Simulation summary

FePt5 in #65; r2SCAN+rVV10; formation energy per atom -0.22 eV per atom
Nb2Hf2GeSi in #99; DFT-HSE06; formation energy per atom -0.34 eV per atom
Cd2Hg2ZnTe5 in Imm2; PET-OMat-S (machine-learned potential); formation energy per atom -0.33 eV per atom
HfCo2ZnGe2 in #164; DFT (LDA); formation energy per atom -0.43 eV per atom
LiNi2IO6 in #146; RPA@r2SCAN; formation energy per atom -1.01 eV per atom
SrAlGaPo4 in I222; PET-MAD-S 1.6 (machine-learned potential); formation energy per atom -0.70 eV per atom
Be2Cd2S3Te in #160; DFT-r2SCAN; formation energy per atom -0.73 eV per atom
Eu2Co4AsP3 in #38; DFT-r2SCAN (remark: doubtful: it relaxed to a cell whose proportions differ from the given one's by over 8%); formation energy per atom -0.87 eV per atom
NaBe4As3 in #166; PET-MAD-S 1.6 (machine-learned potential); formation energy per atom -0.30 eV per atom
TiFe2Al in Fm-3m; DFT (LDA) (remark: doubtful: it includes the strain energy of another functional's geometry); formation energy per atom -0.54 eV per atom
ThSi2-type BaGe2; DFT-HSE06 (remark: doubtful: it includes the strain energy of another functional's geometry); formation energy per atom -0.51 eV per atom
TaWMoC3 in #146; PET-OMAD-S (machine-learned potential); formation energy per atom -0.29 eV per atom